First-principles data

fluorinated monoclinic HfO2(001), with 7.6 bridging F per nm², F atom (bonded to 3 Hf of the surface) of reacted F2 (split into 2 × F (on Hf)), coverage 0.95 per nm²; HSE06 ΔSCF on r²SCAN+rVV10 geometries (remark: not checked against measurements; one of several forms of this termination; the surface is metastable, as it has a lower form; other products may be lower); chemical shift ΔE_b of the fluorine 1s binding energy relative to fluorine bonded to fluorine in F₂ vapour: -5.25 eV